When the reaction O-[C4H12NSi]* + Hf(NMe2)4 → O-Hf(NMe2)3* + [C4H12NSi]NMe2 (Hf(NMe2)4 = tetrakis(dimethylamido)hafnium) at a full inhibitor layer of bis(dimethylamino)dimethylsilane (bound by SiMe2(NMe2)2 + H* → SiC4H12N* + C2H7N; 2.8 per nm²), less one molecule per cell, on model of the native oxide film on cobalt, wurtzite CoO(0001) with bridging OH at a surface density of 5.7 nm⁻² (surface cell area 1.40 nm²) is calculated with r²SCAN+rVV10 (remark: not checked against measurements), the energy of the separated products relative to the separated reactants is -0.27 eV. We ran optB88-vdW//r²SCAN+rVV10 on the reaction C4H12NSi* → CH3* + C3H9NSi* at a full inhibitor layer of bis(dimethylamino)dimethylsilane (bound by SiMe2(NMe2)2 → SiC4H12N* + C2H6N*; 1.1 per nm²) on bare TiN(100) slab (surface cell area 1.78 nm²) (remark: r2SCAN+rVV10 missed its lab check on layers' densities and losses; the products may lie far above their lowest places) and found that its E_rxn, adsorbed final state is 1.44 eV. When the reaction C5H7O2* + H2O → Hacac + OH* at a full inhibitor layer of acetylacetone (enol) (bound by Hacac → C5H7O2* + ½ H2; 2.4 per nm²) on bare Pt(111) (1.67 nm² cell) is calculated with RPBE//r²SCAN+rVV10 (remark: r2SCAN+rVV10 missed its lab check on layers' densities and losses; other bonds change too), the reaction energy from the separated reactants to the adsorbed products is 0.82 eV, the energy of the separated products relative to the separated reactants is -0.48 eV and the byproduct desorption energy, E_des is -1.30 eV. We ran rev-vdW-DF2//r²SCAN+rVV10 on the reaction [C4H9S]* + Hf(NMe2)4 → NMe2* + [C4H9S]Hf(NMe2)3 (Hf(NMe2)4 = tetrakis(dimethylamido)hafnium) at a full inhibitor layer of butanethiol (bound by BuSH → C4H9S* + H*; 4.4 per nm²), less one molecule per cell, on NiSi(010) (bare, space group Pnma, shortest axis b) (surface cell area 1.13 nm²) (remark: not checked against measurements; other bonds change too; the reference layer relaxed to a lower form; the slab has a lower form) and found that its reaction energy from the separated reactants to the adsorbed products is -0.61 eV and its energy of the separated products relative to the separated reactants is 0.38 eV. We ran rev-vdW-DF2//r²SCAN+rVV10 on the reaction Mo(cht)(CO)2* + H2 → Mo(cht)(CO)(H2)* + CO on amorphous MoO3 with 4.1 OH per nm² (a model of molybdenum's native oxide), carrying the product of Mo(cht)(CO)3 → Mo(cht)(CO)2* + CO (surface cell area 1.46 nm²) (remark: not checked against measurements; one patch of a glass that a learned potential made; the precursor's own reaction is doubtful) and found that its energy of the separated products relative to the separated reactants is 1.03 eV. We ran r²SCAN+rVV10 on the reaction [C5H9O2]* + HfCl4 → Cl* + [C5H9O2]HfCl3* at a full inhibitor layer of pivalic acid (bound by tBuCOOH + OH* → C5H9O2* + H2O; 3.3 per nm²), less one molecule per cell, on OH-terminated amorphous HfO2 (6.7 OH nm⁻²) (surface cell area 1.19 nm²) (remark: not checked against measurements; in the adsorbed product the ligand only bridges to the surface; one patch of a glass that a learned potential made) and found that its reaction energy from the separated reactants to the adsorbed products is -2.36 eV. When the reaction CH3S* + H2O → MeSH + OH* at a full inhibitor layer of methanethiol (bound by MeSH → CH3S* + ½ H2; 8.1 per nm²) on bare W(110) slab (surface cell area 1.48 nm²) is calculated with rev-vdW-DF2//r²SCAN+rVV10 (remark: r2SCAN+rVV10 missed its lab check on layers' densities and losses; other bonds change too; the gaseous product is hardly bound there), the reaction energy from the separated reactants to the adsorbed products is 1.14 eV. When the reaction Mo(cht)(CO)3 → Mo(cht)(CO)2* + CO (Mo(cht)(CO)3 = tricarbonyl(cycloheptatriene)molybdenum) on hydroxylated m-ZrO2(-111) with 4.5 × 10¹⁴ bridging OH/cm² (surface cell area 1.33 nm²) is calculated with HSE06-D3(BJ)//r²SCAN+rVV10 (remark: not checked against measurements), the reaction energy from the separated reactants to the adsorbed products is -0.63 eV, the energy of the separated products relative to the separated reactants is -0.42 eV and the byproduct desorption energy, E_des is 0.21 eV. We ran r²SCAN+rVV10 on the reaction [C2H5O]* + MoCl5 → Cl* + [C2H5O]MoCl4 at a full inhibitor layer of ethanol (bound by EtOH + OH* → C2H5O* + H2O; 3.4 per nm²) on amorphous WO3 with 4.1 OH/nm² (model of the native oxide on W) (surface cell area 1.46 nm²) (remark: not checked against measurements; one patch of a glass that a learned potential made) and found that its energy of the separated products relative to the separated reactants is 0.03 eV. When the reaction O-H* + Ru(EtCp)2 → O-Ru(EtCp)* + EtCpH (Ru(EtCp)2 = bis(ethylcyclopentadienyl)ruthenium) at a full inhibitor layer of (dimethylamino)dimethyl(octyl)silane (bound by SiMe2(nOct)(NMe2) + H* → SiC10H23* + C2H7N; 2.8 per nm²), less one molecule per cell, on OH-terminated amorphous SiO2 (4.1 OH nm⁻²) (surface cell area 1.45 nm²) is calculated with optB88-vdW//r²SCAN+rVV10 (remark: not checked against measurements; one patch of a glass that a learned potential made; the reference layer relaxed to a lower form; the slab has a lower form), the reaction energy from the separated reactants to the adsorbed products is 0.50 eV. We ran r²SCAN+rVV10 on the reaction MoCl5 → MoCl4* + Cl* at a full inhibitor layer of benzoic acid (bound by PhCOOH → C7H5O2* + ½ H2; 2.0 per nm²) on bare Mo(110) slab (surface cell area 1.54 nm²) (remark: not checked against measurements) and found that its reaction energy from the separated reactants to the adsorbed products is -1.92 eV. We ran optB88-vdW//r²SCAN+rVV10 on the reaction C8H20NSi* → CH2* + C7H18NSi* at a full inhibitor layer of (tert-butyl)(dimethylamino)dimethylsilane (bound by SiMe2(tBu)(NMe2) → SiC8H20N* + ½ H2; 1.9 per nm²) on bare Ru(0001) slab (surface cell area 1.57 nm²) (remark: r2SCAN+rVV10 missed its lab check on layers' densities and losses; other bonds change too; the products may lie far above their lowest places) and found that its E_rxn, adsorbed final state is 0.34 eV. We ran optB88-vdW//r²SCAN+rVV10 on the reaction Ru(tmm)(CO)3 → Ru(tmm)(CO)2* + CO (Ru(tmm)(CO)3 = tricarbonyl(trimethylenemethane)ruthenium) at a full inhibitor layer of phenol (bound by phenol → C6H5O* + H*; 1.7 per nm²), less one molecule per cell, on amorphous Si3N4 with 4.3 NH2 and 4.3 NH per nm² (1.16 nm² cell) (remark: not checked against measurements; its edge-sharing tetrahedra may be unusually reactive; one patch of a glass that a learned potential made; the slab has a lower form) and found that its reaction energy from the separated reactants to the adsorbed products is -0.04 eV and its energy of the separated products relative to the separated reactants is 0.26 eV. When the reaction Si-H* + GeCl4 → Si-Cl* + GeHCl3 on Si(110) at 1 ML H coverage (one H on every top-layer Si) (surface cell area 1.25 nm²) is calculated with ωB97M-V//r²SCAN+rVV10 (remark: not checked against measurements), the reaction energy from the separated reactants to the adsorbed products is -0.81 eV, the energy of the separated products relative to the separated reactants is -0.43 eV and the byproduct desorption energy, E_des is 0.38 eV. We ran r²SCAN+rVV10 on the reaction [C6H6N]* + Ta(NtBu)(NMe2)3 → NMe2* + [C6H6N]Ta(NtBu)(NMe2)2 (Ta(NtBu)(NMe2)3 = (tert-butylimido)tris(dimethylamido)tantalum) at a full inhibitor layer of aniline (bound by aniline → C6H6N* + ½ H2; 5.4 per nm²), less one molecule per cell, on bare Cu(111) slab (surface cell area 1.48 nm²) (remark: not checked against measurements; a surface atom is drawn up, over an unknown barrier) and found that its reaction energy from the separated reactants to the adsorbed products is 0.87 eV and its energy of the separated products relative to the separated reactants is 2.20 eV. When the reaction O-H* + hexyne → O-(hexyne·H)* (hexyne = 3-hexyne) on disordered RuO2/Ru(0001) with 3.8 OH nm⁻², a stand-in for ruthenium's native oxide (surface cell area 1.57 nm²) is calculated with RPBE//r²SCAN+rVV10 (remark: not checked against measurements; a structure isn't fully relaxed; its electronic state is in doubt; one patch of a glass that a learned potential made; other bonds change too), the reaction energy from the separated reactants to the adsorbed products is -0.55 eV. We ran r²SCAN+rVV10 on the reaction Hf(OiPr)4 → C12H27HfO4* + H* (by C-H scission, on the surface's metal atoms; Hf(OiPr)4 = tetraisopropoxohafnium) on clean c-TaN(100), distorted (surface cell area 1.54 nm²) (remark: not checked against measurements; a structure isn't fully relaxed; the ideal slab's distortion is peculiar to this cell) and found that its reaction energy from the separated reactants to the adsorbed products is -5.44 eV. We ran r²SCAN+rVV10 on the reaction [C2H3O2]* + MoO2(acac)2 → acac* + [C2H3O2]MoO2(acac)* (MoO2(acac)2 = bis(acetylacetonato)dioxomolybdenum) at a full inhibitor layer of acetic acid (bound by AcOH + OH* → C2H3O2* + H2O; 5.4 per nm²), less one molecule per cell, on OH-terminated amorphous Al2O3 (7.2 OH nm⁻²) (surface cell area 1.11 nm²) (remark: not checked against measurements; one patch of a glass that a learned potential made; the reference layer relaxed to a lower form; the slab has a lower form) and found that its reaction energy from the separated reactants to the adsorbed products is 0.46 eV. When the reaction Hf(NMe2)4 → Hf(NMe2)3* + NMe2* (Hf(NMe2)4 = tetrakis(dimethylamido)hafnium) on hexagonal La2O3(0001) surface with a hydroxyl density of 10.0 OH/nm² (surface cell area 1.20 nm²) is calculated with optB88-vdW//r²SCAN+rVV10 (remark: not checked against measurements; the slab has a lower form; the surface has many forms, and lower ones may exist), the reaction energy from the separated reactants to the adsorbed products is -1.48 eV. We ran HSE06-D3(BJ)//r²SCAN+rVV10 on the reaction Ru(dmbd)(CO)3 → RuC9H10O3* (in which the surface's O-H bond parts; Ru(dmbd)(CO)3 = tricarbonyl(2,3-dimethylbutadiene)ruthenium) on hydroxylated wurtzite ZnO(0001), with 5.6 bridging OH per nm² (1.08 nm² cell) (remark: not checked against measurements; the polar slab has an unscreened field) and found that its ΔE_rxn (separated reactants → adsorbed products, surface annealed) is -1.47 eV. When the reaction N-H* + MoO2Br2 → N-MoO2Br* + HBr on AlN(0001) with 3/4 ML NH2 and 1/4 ML NH3 on the top-layer Al atoms (surface cell area 1.00 nm²) is calculated with optB88-vdW//r²SCAN+rVV10 (remark: not checked against measurements; the polar slab has an unscreened field), the ΔE_rxn (separated reactants → separated products, surface annealed) is -0.23 eV. We ran rev-vdW-DF2//r²SCAN+rVV10 on the reaction MoO2Cl2 → MoO2Cl* + Cl* at a full inhibitor layer of (dimethylamino)trimethylsilane (bound by SiMe3(NMe2) → SiC5H14N* + H*; 2.7 per nm²) on unpassivated (111)-oriented CoSi2 with a terminal Si-Co-Si trilayer (surface cell area 1.10 nm²) (remark: not checked against measurements; the inhibitors move aside, over an unknown barrier) and found that its reaction energy from the separated reactants to the adsorbed products is -1.28 eV. We ran optB88-vdW//r²SCAN+rVV10 on the reaction Ru(PhEt)(Et-chd) → Ru(PhEt)* + Et-chd (with further changes of bonds; Ru(PhEt)(Et-chd) = (1-ethyl-1,4-cyclohexadiene)(ethylbenzene)ruthenium) on 4H-SiC(0001), with one OH on each top Si atom (0.98 nm² cell) (remark: not checked against measurements; on the hexagonally stacked one of this polytype's two terraces; other bonds change too) and found that its energy of the separated products relative to the separated reactants is 1.59 eV. We ran r²SCAN+rVV10 on the reaction Ru(tmm)(CO)3 → Ru(tmm)(CO)2* + CO* (Ru(tmm)(CO)3 = tricarbonyl(trimethylenemethane)ruthenium) at a full inhibitor layer of aniline (bound by aniline → C6H6N* + ½ H2; 3.4 per nm²), less one molecule per cell, on bare WC(0001), W-terminated (surface cell area 0.88 nm²) (remark: not checked against measurements; the layer has a lower form) and found that its reaction energy from the separated reactants to the adsorbed products is -2.00 eV.